a learned potential, quasi-harmonic to first order, on a structure that the potential relaxed and DFT didn't predicts that Zr3Mo2Ga3B (P6_3/mcm, no. 193) has a MLIP-predicted CLTE at T = 300 K, averaged over the three axes of 6.9 ×10⁻⁶ K⁻¹, a mean linear thermal expansion coefficient from 300 to 1000 K predicted by a machine-learning potential of 7.4 ×10⁻⁶ K⁻¹, a mean Grüneisen constant at 300 K using a machine-learned force field of 1.45, a constant-volume temperature derivative of pressure at 300 K from a machine-learned force field of 3.33 MPa/K, an α_a(300 K) from a machine-learned interatomic potential of 7.8 ×10⁻⁶ K⁻¹ and a b-axis CTE at 300 K (ML potential) of 7.8 ×10⁻⁶ K⁻¹.
a learned potential, quasi-harmonic to first order, on a structure that the potential relaxed and DFT didn't gives Zr3Nb2AlSn3 (P6_3/mcm, no. 193) a MLIP-predicted CLTE at T = 300 K, averaged over the three axes of 8.1 ×10⁻⁶ K⁻¹, a mean linear thermal expansion coefficient from 300 to 1000 K predicted by a machine-learning potential of 8.5 ×10⁻⁶ K⁻¹, a mean Grüneisen constant at 300 K using a machine-learned force field of 1.66, a constant-volume temperature derivative of pressure at 300 K from a machine-learned force field of 3.23 MPa/K, an α_a(300 K) from a machine-learned interatomic potential of 7.8 ×10⁻⁶ K⁻¹ and a b-axis CTE at 300 K (ML potential) of 7.8 ×10⁻⁶ K⁻¹.
PET-OMat, quasi-harmonic to first order, on a structure that the potential relaxed and DFT didn't predicts that MnCrO4 (Cmmm, no. 65) has a MLIP-predicted CLTE at T = 300 K, averaged over the three axes of 10.9 ×10⁻⁶ K⁻¹, a mean linear thermal expansion coefficient from 300 to 1000 K predicted by a machine-learning potential of 13.4 ×10⁻⁶ K⁻¹, a mean Grüneisen constant at 300 K using a machine-learned force field of 1.90, a constant-volume temperature derivative of pressure at 300 K from a machine-learned force field of 5.94 MPa/K, an α_a(300 K) from a machine-learned interatomic potential of 13.2 ×10⁻⁶ K⁻¹ and a b-axis CTE at 300 K (ML potential) of 14.3 ×10⁻⁶ K⁻¹.
a learned potential, quasi-harmonic to first order, on a structure that the potential relaxed and DFT didn't predicts that NiGa5 (I4/mcm) has a MLIP-predicted CLTE at T = 300 K, averaged over the three axes of 18.0 ×10⁻⁶ K⁻¹, a mean Grüneisen constant at 300 K using a machine-learned force field of 1.78, a constant-volume temperature derivative of pressure at 300 K from a machine-learned force field of 4.44 MPa/K, an α_a(300 K) from a machine-learned interatomic potential of 20.6 ×10⁻⁶ K⁻¹, a b-axis CTE at 300 K (ML potential) of 20.6 ×10⁻⁶ K⁻¹ and an α_c (300 K, MLIP) of 12.7 ×10⁻⁶ K⁻¹.